| Crystal | Symmetry | Theory | Remark | Directionally averaged hole effective mass (harmonic mean) [m_e] |
|---|---|---|---|---|
| ordered Na0.25Li1.75O | P-43m, no. 215 | PBE | doubtful | 1.550 |